YAg6O8Cl [Fm-3m, #225] was studied in r2SCAN meta-GGA, where its C_abs/V of a small sphere in water (400–700 nm) equals 17 μm²/μm³ and its C_abs/V of a small sphere in water (700–1350 nm) equals 12 μm²/μm³.
ZnMnWO6 [P42nm, #102] was studied in r2SCAN+U, where its antiferromagnetic transition temperature equals 37 K, its T_ord (mean field) equals 48 K, its Weiss temperature θW equals 8.6 K, its magnon band width equals 11 meV and its highest magnon speed equals 2.5 km s⁻¹.
Within r2SCAN+rVV10, CsBiBeCl6 [P3] is found to have an effective mass of electrons of 2.30 m_e.
Within HSE06 hybrid DFT, Mn3SiO4F2 [Pnma, #62] is found to have a calculated band gap of 4.06 eV.
ZrNi4Rh [F-43m, #216] was studied in r2SCAN meta-GGA, where its net magnetic moment μ equals 0.33 μB per atom.
Within r2SCAN meta-GGA, YRh4B4 [P42/nmc, #137] is found to have a resistivity–mean free path product along the worst axis of 17.2 ×10⁻¹⁶ Ω m².
Within r2SCAN meta-GGA, TaVPdAu [P4mm, #99] is found to have a net magnetic moment μ of 0.00 μB per atom.
Within r2SCAN with spin–orbit coupling, Pb4Zr2Sb2O13 [Imm2, #44] is found to have a hole-band spin splitting of 6 meV, a valence-band linear Rashba/Dresselhaus spin-splitting coefficient of 0.16 eV Å and a spin splitting of the conduction band of 0.00 meV.